Simulation summary

MgBeGeSiN4 (Pc), (010) surface by r2SCAN meta-GGA → surface energy σ 2.03 J/m2
(130) ordered SnSb0.5As1.5 surface (Imm2) by r²SCAN+rVV10 → surface energy σ 0.54 J/m2
(110) SbNOF6 surface (P1) by r²SCAN+rVV10 → surface energy σ 0.20 J/m2
(110) LaMg7Al5 surface (Imm2) by r2SCAN meta-GGA → surface energy σ 0.85 J/m2